DFT results

Within RPBE ΔSCF on r²SCAN+rVV10 geometries, a surface Ru atom (bonded to 9 Ru, and to N of the adsorbate; 0.1 Å above the adsorbate-free surface's top heavy atom) beside intact adsorbed HNEtMe on bare Ru(0001) (coverage 0.99 per nm²) (remark: its lab check passed, but had no case like this) is found to have a core-level Ru 3d5/2 binding energy (from the Fermi level, calibrated to one measured line) of 279.82 eV and a core-level Ru 3d5/2 binding-energy shift (relative to the substrate's own line) of -0.18 eV.